Crystal	Symmetry	Theory	K$_0$ [GPa]
NbMnFe	Imma	r2SCAN	147
Hf$_3$FeAl$_{12}$	P4/mmm, No. 123	r2SCAN	112
Ba$_{10}$Al$_3$Ge$_7$	P6$_3$/mcm, No. 193	r2SCAN	31
YAg2O4	C2/c	r2SCAN	151
VP$_4$	C2/c, No. 15	r2SCAN	83
V$_5$Mn$_6$Si	Cmmm, No. 65	r2SCAN	103
PbBi$_6$PtI$_{12}$	R-3, No. 148	r2SCAN+rVV10	14
GaGeSb	R-3m	r2SCAN+rVV10	59
Ni$_5$Ge$_2$	P6$_3$cm, No. 185	r2SCAN	197
V$_5$MoFe$_2$	I4/mmm, No. 139	r2SCAN	150
Ni$_2$ZnGa	P4/mmm, No. 123	r2SCAN	173
Ti$_2$FeGe$_2$	P4/mbm, No. 127	r2SCAN	141